Calculated properties

1. SnGe3 (R3m), (11-20) surface, 8.3 Å film, hydrogen-capped: DFT (PBEsol) conduction band minimum below the vacuum level 3.71 eV
2. Sr2HfSiO6 (Fm-3m, #225), (110) surface, t_film = 10.9 Å: r2SCAN meta-GGA conduction band minimum below the vacuum level 3.55 eV